Simulation summary

r2SCAN predicts that Y3RhAl3Ge2 (P-62m) (remark: metallic, and in good metals electrons carry most of the heat) has a κe (Wiedemann–Franz, 300 K) of 17 W/m·K, a Pugh's ratio B/G of 1.37, a longitudinal sound velocity of 5.94 km/s, a vt of 3.62 km/s, a Debye sound velocity vD of 4.00 km/s, a Debye temperature TD of 441 K and a lower limit of lattice thermal conductivity of 1.0 W/m·K.